According to RPBE//r2SCAN+rVV10, the reaction 1/2 F2(g) → F(surface) on F-adsorbed Au(100) (θ = 23.8 F/nm², initially adsorbate-free surface) (cell area 1.34 nm²) (remark: r2SCAN+rVV10 missed its lab check; a rebuilt layer, which a real surface needn't reach) has an average reaction energy from zero to this coverage of -1.35 eV and a mean differential reaction energy over the coverage step from 17.8 per nm² to this coverage of -1.34 eV.
At the HSE06 on r2SCAN+rVV10 geometries level, Pbcn-phase HfO2 with La substituting 6.25% of the cations, compensated by O vacancies at 1.56% of O sites (epitaxially strained to the (111) plane of the polar phase at +3% biaxial strain, in its own lowest-energy orientation, single Hf30La2O63 SQS) (remark: not checked against measurements) shows a HOMO energy relative to the polar Pca2_1 film, anion-aligned of -0.16 eV and a conduction-band-minimum shift from the polar Pca21 film's value, anion-aligned of -0.31 eV.
According to PBEsol ΔSCF on r2SCAN geometries, a Ca–F defect pair (Ca_Hf–F_O) in monoclinic HfO2 (charge -1, on the O site with 3 Hf at 2.04 to 2.14 Å, atom: F with 2 Hf at 2.09 to 2.21 Å, 1 Ca at 2.24 Å and 2 O at 2.47 to 2.62 Å, part of the defect) (remark: such values missed their lab check, which had only other elements) has a F 1s binding energy minus that of fluorine substituting for oxygen in charge state +1 of -0.77 eV.
At the harmonic transition-state theory on optB88-vdW//rev-vdW-DF2 level, the reaction MoCp2Cl2* + H* → MoCp2Cl* + HCl* on Mo(110) (remark: the same calculation in rev-vdW-DF2 missed its lab check on barriers; an adsorbate's ring lies on the surface, and has nearly left its metal; the barrier may be far too high, as the path may not begin at the reactant's lowest pose; the path's real top is probably higher; probably too high; only an estimate, as no saddle converged) shows a log10(k_rev/s⁻¹) at 300 °C, per site at unit coverages of -20.2.
At the HSE06 on r2SCAN geometries level, an O atom (bonded to 1 In and 2 Ga; 3.29 Å from the defect) at interstitial H (charge -1; as a hydroxyl; nearest metals Ga at 2.4 Å, In at 2.8 Å, Ga at 2.9 Å, Ga at 3.1 Å and Ga at 3.4 Å) in In-Ga-O in the amorphous phase (In:Ga at. ratio 1:2) (remark: such values missed their lab check; a learned potential made the glass; metals trap two of the electrons, and in HSE06 such forms are almost never as stable as charge +1) shows a ¹⁷O quadrupolar coupling constant C_Q of 5.44 MHz.
At the r2SCAN on HSE06 geometries level, a F–W defect pair (F_O–W_Hf) in HfZrO4 (Pc) (polar orthorhombic phase, Hf and Zr in alternate (001) planes, charge -1, spin 1, on the O site with 2 Hf and 1 Zr at a mean 2.11 Å, about C1 symmetry, nucleus: O with 2 Zr at 1.99 to 2.10 Å and 1 W at 2.06 Å, 2.06 Å from the atom with the most spin) (remark: the sign means little, as η is near 1) shows a quadrupolar coupling constant χ of oxygen-17 of -1.71 MHz.
According to ωB97M-V/C-PCM//B3LYP-D4, HF-induced splitting of GeH2(SiH3)-SiH3 (SiGe model cluster) at its Ge–Si bond under aqueous conditions (no added explicit waters, c(etchant) = 1 mol dm⁻³, adduct-free direct pathway) (remark: this method missed its lab check; ωB97M-V's barriers for Ge and SiGe are far above those from measured etch rates) has a largest free energy barrier at 25 °C measured from the reactants or any preceding minimum of 205.4 kJ/mol and a log10 of the pseudo-first-order Eyring rate constant per bond in s⁻¹ at 25 °C and 1 mol/L etchant of -23.2.
According to HSE06 on r2SCAN geometries, an O atom (bonded to 2 Ga and 1 Zn; 3.50 Å from the defect) at an O vacancy (charge 0; the missing O was bonded to 1 In, 1 Ga and 1 Zn; nearest metals Ga at 1.7 Å, Zn at 1.7 Å, In at 2.9 Å, Ga at 3.1 Å and Ga at 3.2 Å) in amorphous mixed oxide of indium, gallium and zinc in the atomic proportions 1:2:1 (remark: such values missed their lab check; a learned potential made the glass; includes a lasting rearrangement of the glass) has a ¹⁷O quadrupolar coupling constant C_Q of 4.75 MHz.
According to HSE06 (relaxed in HSE06), amorphous gallium zinc oxide (5:1 Ga:Zn) with one O replaced by F (remark: a learned potential made the glass; not checked against measurements) has a standard deviation over sites of the Fermi level, counted upwards from the conduction band minimum, at which the ion takes two electrons and parts into a neutral O vacancy and a distant ion (charge +1) of 0.31 eV.
At the ωB97M-V/SMD//B3LYP-D4 level, cleavage of Ge–O in Ge(GeH3)2(OH)–OGeH3 by H3PO4 (aq.), native Ge oxide cluster model (3 additional explicit water molecules, 1 M etchant, associative mechanism) (remark: this method missed its lab check) shows a gas-phase electronic contribution to ΔG‡ at 25 °C of 32.0 kJ/mol, a ΔΔG‡_solv (continuum model, 25 °C) of -59.3 kJ/mol, a ZPE contribution to ΔG‡ at 25 °C of 4.1 kJ/mol, a thermal enthalpy correction to ΔG‡ (excluding ZPE) at 25 °C of -2.4 kJ/mol and an entropic contribution (−TΔS‡) to the Gibbs free energy of activation at 25 °C of 65.1 kJ/mol.
At the DFT (r2SCAN) level, a hydroxyl's O at interstitial H (charge -1; with two electrons trapped on metals) in amorphous mixed oxide of indium, gallium and zinc in the atomic proportions 1:3:6 (remark: such values missed their lab check; a learned potential made the glass; some sites may ionize in a larger cell; some sites include a lasting rearrangement of the glass; most sites are probably less stable than at charge +1) shows an absolute value of C_Q(¹⁷O), averaged over the 3 sites with 1 In + 2 Zn coordination of 5.37 MHz, a ¹⁷O NQCC magnitude abs(C_Q), averaged over the 4 sites where it is bonded to 2 Zn of 5.72 MHz and a ¹⁷O NQCC magnitude abs(C_Q), averaged over the 4 sites where it is bonded to 3 Zn of 5.77 MHz.
According to LC-ωPBE-D3(BJ)/SMD//B3LYP-D4 with no outer waters and a literature proton hydration energy, the deprotonation of [Sc(C2H5NO2)(OH)(H2O)4]²⁺ in water to give [Sc(C2H4NO2)(OH)(H2O)4]⁺ and H⁺ (ligand, in any protonation state: glycinate) (remark: the same calculation in ωB97M-V/SMD missed its lab check; the method's mean absolute error on like measurements is 4.1 log units) has a negative base-10 logarithm of the acid dissociation constant at 25 °C of 4.7.